First-principles data

Compound	Space group	Method	Remark	Fermi surface area summed over both spins [Å⁻²]	Mean Fermi velocity [×10⁵ m/s]	Density of states at the Fermi level [states/(eV atom)]
4H-silver	P63/mmc, no. 194	DFT-r2SCAN	not checked against measurements	35.6	14.8	0.266
Li2AgIn	F-43m	DFT-r2SCAN	not checked against measurements	31.2	11.3	0.309
C49 zirconium disilicide	-	RPBE	not checked against measurements	12.7	6.32	0.230
cubic Laves phase Al2La	Fd-3m	DFT-r2SCAN	not checked against measurements	18.5	4.77	0.609
tetragonal ditungsten nitride (W2N)	I41/amd, no. 141	LAK	not checked against measurements; the lattice has imaginary phonons at 295 K in one or more functionals	34.2	5.64	0.482
tetragonal LuNi2Ge2	I4/mmm, no. 139	LAK	not checked against measurements	28.6	5.50	0.607
YPd	Cmcm	LAK	not checked against measurements	24.6	5.77	0.643
trigonal Cu2Al3	P-3m1, no. 164	DFT-HSE06	not checked against measurements	22.3	12.4	0.174
orthorhombic gallium (Ga)	Cmcm, no. 63	DFT-PBEsol	not checked against measurements; the lattice has imaginary phonons at 295 K in one or more functionals	45.0	16.1	0.332
orthorhombic Ru2Si	Pnma, no. 62	RPBE	not checked against measurements	24.2	3.02	0.805
tetragonal LaPd2Si2	I4/mmm, no. 139	DFT-PBEsol	not checked against measurements	25.8	6.22	0.505
tetragonal TaMoN	P4/nmm, no. 129	DFT-PBEsol	not checked against measurements; the lattice has imaginary phonons at 295 K in one or more functionals	24.2	8.30	0.235